Calculated properties

When rhombohedral Sn2CdSrO6 in R3 is calculated with r2SCAN+D3(BJ), the hole mass (harmonic mean over directions) is 2.131 m_e.
When monoclinic GaAl3GeAs2Se in Cm is calculated with LDA (remark: doubtful), the hole mass (harmonic mean over directions) is 0.260 m_e.
When monoclinic Cs3Fr3H2Br4 in C2/m is calculated with r2SCAN (remark: doubtful), the hole mass (harmonic mean over directions) is 9.136 m_e.
When monoclinic ZnCd2Mg2S5 in Cm is calculated with HSE06, the hole mass (harmonic mean over directions) is 0.571 m_e, the shear modulus (Hill average) is 21.98 GPa, the Young's modulus (Hill average) is 58.94 GPa, the highest zone-centre vibration of the computed cell is 358.4 cm⁻¹, the Poisson's ratio (Hill average) is 0.341 and the longitudinal speed of sound in a polycrystal is 5.044 km/s.
We ran PBEsol on monoclinic AuNa4HCl2 in P2/m (remark: doubtful) and found that its hole mass (harmonic mean over directions) is 0.452 m_e.
We ran PBEsol+D3(BJ) on BeMgSnSiP4 in I-4 and found that its hole mass (harmonic mean over directions) is 0.294 m_e.
When triclinic K6B2As3P in P1 is calculated with BEEF-vdW, the hole mass (harmonic mean over directions) is 1.079 m_e and the energy of mixing from K3BP2 and K3BAs2 in the C2/c structure is 0.481 meV/atom.
When monoclinic Sr6Te5Se in C2/m is calculated with PBEsol, the hole mass (harmonic mean over directions) is 0.341 m_e, the shear modulus (Hill average) is 22.81 GPa, the Young's modulus (Hill average) is 56.74 GPa, the highest zone-centre vibration of the computed cell is 151.8 cm⁻¹, the Poisson's ratio (Hill average) is 0.244 and the longitudinal speed of sound in a polycrystal is 3.700 km/s.
We ran PBEsol on tetragonal BaSe2 (barium diselenide) in I4/mmm (remark: doubtful) and found that its hole mass (harmonic mean over directions) is 0.734 m_e.
We ran PBEsol on rhombohedral HgRb4P2 in R-3m and found that its hole mass (harmonic mean over directions) is 1.767 m_e, its shear modulus (Hill average) is 7.65 GPa, its Young's modulus (Hill average) is 19.80 GPa, its elastic constant C11 is 27.62 GPa and its elastic constant C12 is 10.23 GPa.
We ran r2SCAN+D3(BJ) on orthorhombic In4S4TeSe in Imm2 (remark: doubtful) and found that its hole mass (harmonic mean over directions) is 3.141 m_e.
When rhombohedral Sn3TeSe5 in R3 is calculated with MGGAC, the hole mass (harmonic mean over directions) is 0.755 m_e.